{"compound": "free-standing 2H-WS2 monolayer with an adsorbed Se atom", "method": "dielectric-dependent range-separated hybrid r2SCAN", "remark": "a charge is only barely stable; such values missed their lab check", "(0/-) acceptor level above the valence band [eV]": 2.92, "(0/-) acceptor level below the conduction band [eV]": 0.00, "charge-state transition energy E(0/-1) on the absolute vacuum scale [eV]": -3.51}
{"compound": "gaseous Rh(EtCp)(C2H4)⁺", "system": "doublet, cation of: (ethylcyclopentadienyl)(ethylene)rhodium", "method": "ωB97X-D3(BJ)", "shortest Rh–C bond length (central atom to ligand) [Å]": 2.118, "largest Rh–C separation between centre and ligand [Å]": 2.246, "C2H4-Rh-EtCp angle [degrees]": 135}
{"compound": "the gas-phase oxidative addition Ir(C2H4)(acac) + H2O → IrH(C2H4)(acac)(OH)", "system": "acac: acetylacetonate", "method": "ωB97M-V//ωB97X-D3(BJ)", "remark": "this method missed its lab check on transition metals' reaction enthalpies", "enthalpy change from reactants to products at 298 K [kJ mol⁻¹]": -112.5, "ΔG of reaction at 100 °C and 1 bar [kJ mol⁻¹]": -54.5, "ΔG of reaction at 200 °C and 1 bar [kJ mol⁻¹]": -38.9, "ΔG of reaction at 300 °C and 1 bar [kJ mol⁻¹]": -23.4, "ΔG of reaction at 400 °C and 1 bar [kJ mol⁻¹]": -8.1}
{"compound": "clean ruthenium (0001) surface", "system": "reaction [C5H7N2]* + Ru(tmm)(CO)3 → [C5H7N2]Ru(tmm)(CO)2* + CO (Ru(tmm)(CO)3 = tricarbonyl(trimethylenemethane)ruthenium) at a full inhibitor layer of 1,3-dimethylimidazol-2-ylidene (bound by IMe → C5H7N2* + ½ H2; 3.8 per nm²), less one molecule per cell,, 1.57 nm² periodic slab, gas held at 10 Pa", "method": "transition-state theory on rev-vdW-DF2//r2SCAN+rVV10", "remark": "not checked against measurements; from a constrained structure, not a true saddle; the product can fall back, so it assumes a further step that takes 1 s; the top may be a constrained point on the way into the layer; with estimated vibrations", "log10 of the net rate per site in s⁻¹ at 150 °C, for this reaction in the absence of competing ones": -17.4, "log10 of the net rate per site in s⁻¹ at 250 °C, for this reaction in the absence of competing ones": -14.7, "log10 of the net rate per site in s⁻¹ at 350 °C, for this reaction in the absence of competing ones": -12.3}
{"compound": "am-In2O3", "system": "In atom (neighbours O at 2.12, 2.15, 2.30, 2.31, 2.39 and 2.58 Å; H at 1.84 Å; nearest metal In at 3.14 Å; 1.84 Å from the defect) at interstitial H (charge -1; as H on metal; nearest metals In at 1.8 Å, In at 2.0 Å, In at 2.2 Å, In at 3.0 Å and In at 3.4 Å)", "method": "HSE06 ΔSCF on r2SCAN geometries", "remark": "not checked against measurements; a learned potential made the glass; usually not the lowest form at this charge; includes a lasting rearrangement of the glass; without the cell's charged background, about 0.2 eV higher per unit of positive charge", "XPS chemical shift ΔEb of the In 3d level relative to its mean in the defect-free film [eV]": 0.07}
{"compound": "tungsten in place of an zirconium atom in amorphous Zr41Si11N48", "system": "mean across local environments, one per site", "method": "RPBE on r2SCAN geometries", "remark": "not checked against measurements; a learned potential made the glass; some hops don't start from their lowest state; some hops differ from the host atom's; sites were chosen for an easy hop of the host's atom", "energy gained on bringing a Zr vacancy from far away to a neighbouring site [eV]": 0.21, "ΔQ relative to Zr self-diffusion (ΔEm − Eb, vacancy mechanism, Eb > 0 for attraction) [eV]": -0.18}
{"compound": "Ca and Ge co-doped wurtzite AlN (12.5% and 12.5% of cation sites, respectively)", "system": "unstressed, one Al36Ca6Ge6N48 SQS, uniform polarity inversion across the flat-layer hexagonal state", "method": "PBEsol", "remark": "not checked against measurements", "transition-state energy for polarization switching, relative to the initial polar state [meV per formula unit]": 227.6, "ΔE between final and initial polarization states, E_final − E_initial, with dopants kept on their original sites [meV per formula unit]": -6.9, "Ps along c (ΔP/2) [μC cm⁻²]": 127.3}
{"compound": "interstitial C at the coincidence interface of tetragonal MoSi2(110) with bcc Ta(110)", "system": "most favourable solute site, one atom per 1.06 nm² of interface, 3:7 surface-cell matching, twisted by 24.7°, Ta lattice strained 1.4% and -3.1%", "method": "r2SCAN", "remark": "an idealized interface, with no sites tried inside the Ta", "nearest Ta neighbour distance from the C solute [Å]": 2.03, "nearest Mo neighbour distance from the C solute [Å]": 2.54, "net Bader charge of the C solute [e]": -1.83, "volume of the Voronoi polyhedron around the C solute [Å^3]": 10.7}